Computed values

[DFT-PBEsol] MgLaCuAsP (space group Cm, no. 8): average volume per atom = 20.9 Å3/atom
[SevenNet-0 (machine-learned potential)] PtTa2Te2Se4 (space group C2/m, no. 12) (remark: doubtful: it includes the strain energy of another functional's geometry): heat of formation = -0.59 eV atom⁻¹
[r2SCAN+D3(BJ)] Bi4Se3 (space group C2/m, no. 12): computed band gap Eg = 0.00 eV
[DFT-r2SCAN] V4Al3 (space group I4/mmm): cell parameter a = 3.130 Å, c-axis lattice parameter = 20.27 Å, crystallographic density Dx = 4.761 g cm⁻³, average nearest-neighbour interatomic distance = 2.571 Å, closest atom–atom distance = 2.481 Å